Simulation summary

hydroxyl-covered wurtzite-type ZnO(0001) bearing 5.6 bridge-bonded OH groups per square nanometer, Zn atom (in HOZn; bonded to O, and to 2 O of the surface) of the adsorbed product of the step O-ZnEt* + H2O → O-Zn(OH)* + C2H6 (earlier: ZnEt2 binds at O-H and loses Et as C2H6), at a coverage of 0.92/nm² by HSE06 ΔSCF on r2SCAN+rVV10 geometries (remark: not checked against measurements; the slab has an unscreened polarization field; the product may have lower forms) -> core-level Zn 2p3/2 binding-energy shift (relative to Zn bonded to 2 C in gaseous ZnEt2) -3.23 eV
pristine am-InGaZnO₄ surface, surface Zn atom (bonded to 3 O, and to Xe of the adsorbate; 1.9 Å below the adsorbate-free surface's top heavy atom) beside reacted XeF2 (split into Xe (on Zn) and 2 × F (on Ga)), at a coverage of 0.86/nm² by PBEsol ΔSCF on r2SCAN+rVV10 geometries (remark: its lab check passed, but had no case like this; one small patch, and a learned potential made the glass; other products may be lower) -> ΔEB(Zn 2p3/2) relative to the substrate line 0.55 eV